Simulation summary

When Hf substituting for Ta in ScTaFe4 in F-43m (1 in 4) is calculated with AM05, the density of states within about 0.4 eV of the Fermi level is 0.871 states/eV per atom, the spin polarisation near the Fermi level is -4.22 % and the largest spin moment on one atom is 1.877 μB.
When a neutral Si vacancy in A15 W3Si in Pm-3n (32-atom cell) is calculated with DFT (r2SCAN), the mean outward shift of the defect site's first shell of neighbours is -0.037 Å and the largest shift of a host atom is 0.039 Å.
When a N substitutional on O (site 3 of 3) in WPO5 in C2/c, monoclinic (1-in-20 replacement) is calculated with DFT (r2SCAN), the substitution energy is 2.37 eV.
When Sr2ZnGa4Al3 in P-4m2 is calculated with DFT (r2SCAN), the density of states within about 0.4 eV of the Fermi level is 0.234 states/eV per atom.
We ran DFT (r2SCAN) on Y3ScBiTe3 in Amm2, orthorhombic and found that its density of states within about 0.4 eV of the Fermi level is 0.564 states/eV per atom, its shear modulus (Hill average) is 30.89 GPa, its Young's modulus (Hill average) is 79.71 GPa, its energy of mixing from Sc4BiTe3 and Y4BiTe3 in the Cmmm structure is 6.791 meV/atom, its Poisson's ratio (Hill average) is 0.290 and its longitudinal speed of sound in a polycrystal is 4.016 km/s.
When a Pb substitutional on Bi in Ti6PdBi in Pm-3, cubic (1-in-4 replacement) is calculated with DFT (LDA) (remark: doubtful: it includes the strain energy of another functional's geometry), the substitution energy is 0.26 eV.
We ran HSEsol on Sc9Ni3PtAu5 in Cm, monoclinic (two widely spaced dopants) (remark: doubtful: it includes the strain energy of another functional's geometry) and found that its interaction energy of the pair (negative for attraction) is -0.144 eV.
We ran MACE-MPA-0 (machine-learned potential) on CaCdOS in Pmm2, orthorhombic and found that its highest zone-centre vibration of the computed cell is 438.0 cm⁻¹.
When a Ga substitutional on Cd (site 3 of 3) in ordered Cd0.6Zn0.4S0.6Te0.4 in Cm, monoclinic (1-in-9 replacement) is calculated with SOGGA, the substitution energy is 0.91 eV.
When GdCuO3 in Pnma, orthorhombic is calculated with hybrid DFT (HSE06), the largest spin moment on one atom is 6.942 μB.
When a (110) slab of In6AsSb5 in Amm2, orthorhombic (8.4 Å thick film) is calculated with vdW-DF-cx (remark: doubtful: it includes the strain energy of another functional's geometry), the surface energy is 0.54 J/m2.
We ran DFT-PBEsol on a (001) slab of Co4Ni5 in I4/mmm, tetragonal (5.2 Å thick film) and found that its net magnetic moment is 1.19 μB/atom.